First-principles data

## Sm2SiO4Te in P21/c
r²SCAN shifted to the HSE06 gap results
refractive index at long wavelengths: 2.26
electronic permittivity: 5.11
refractive index at 589 nm: 2.39
birefringence at long wavelengths: 0.170
birefringence at 589 nm: 0.224
onset of direct absorption at 1 per μm: 3.24 eV

## KMoO3(IO3) in P21/c
r²SCAN shifted to the HSE06 gap results
onset of direct absorption at 1 per μm: 4.44 eV
calculated onset above band gap: 0.09 eV
onset of direct absorption at 10 per μm: 4.67 eV
direct absorption at 589 nm: 0.00 per μm
efficiency of an ideal solar cell 0.5 μm thick by direct absorption: 0.0 %

## orthorhombic lanthanum ferrite in Pnma, No. 62
r²SCAN+U results
electron effective mass: 12.00 m_e

## orthorhombic PtCu₄Zn₃ in Pmma, No. 51
r²SCAN results
absorption of a small sphere in water (400 to 700 nm): 23 μm²/μm³
absorption of a small sphere in water (700 to 1350 nm): 2.1 μm²/μm³